DFT results

Formula & Space group & Case & Method & Result \\
\hline
rock salt scandium arsenide & Fm-3m, no. 225 & ε_biax = +2% in the (001) plane & DFT-PBE & lowest optical phonon at the zone centre (negative if imaginary) 204.8 cm⁻¹ \\
cobalt dibromide (CoBr2) & - & sheet & DFT-PBE & net moment 0.98 μB/atom \\
B2 cobalt aluminide & Pm-3m, no. 221 & uniaxially strained by +0.75% along [001] & DFT (r2SCAN) & density of states within about 0.2 eV of the Fermi level 0.353 states/eV per atom \\
cubic perovskite NbO3Sr & - & uniaxially strained by +2.4% along [111] & PET-OMAD-S (machine-learned potential) & energy relative to the unstrained cell 3.275 meV/atom; uniaxial stress, positive in tension 3.376 GPa \\